According to harmonic transition-state theory on optB88-vdW//rev-vdW-DF2, cyclo[C(CHC)CH(O)CHCHCHCH]_ads → cyclo[C(CHC)CH(O)CCHCHCH]_ads + H_ads at the ruthenium (10-15) surface (remark: the same calculation in rev-vdW-DF2 missed its lab check on barriers) has a log10 of the forward rate constant in s⁻¹ (200 °C) of -2.1, a log10 of the forward rate constant in s⁻¹ (300 °C) of 0.6, a log10 of the forward rate constant in s⁻¹ (400 °C) of 2.5 and a log10 of the backward rate constant in s⁻¹ (300 °C, per site at unit coverages) of 4.1.